Calculations on CuInTe2 (space group #122) with HSE06 yield a calculated band-gap energy of 1.0 eV. As measured, it has a band gap of 0.96 eV.
Calculations on CdInPS (space group #160) with r2SCAN yield a ρ of 4.71 g/cm^3, a formation energy ΔE_cp relative to the most competing phases of 12 meV/atom and an E_coh per atom of 3.03 eV per atom.
With r²SCAN+U, we obtain for CuMgP2O7 (space group #14) a mean atomic volume of 11 A^3/atom.
Calculations on CaMg4Cu2 (space group #136) with r²SCAN with the coupling to phonons yield a Sommerfeld constant from r2SCAN with any spin-orbit coupling correction included of 7.52 mJ/(mol K²).